{"compound": "initially bare anatase TiO2(101), after adsorbing 5.2 HF per nm²", "system": "1.16 nm² cell", "method": "r2SCAN+rVV10", "remark": "from a provisional projection", "mean ICOHP per F-Ti bond, added F with 1 Ti neighbors [eV]": -5.79, "mean BO(F–Ti) by ICOBI, added F bonded to 1 Ti": 0.84}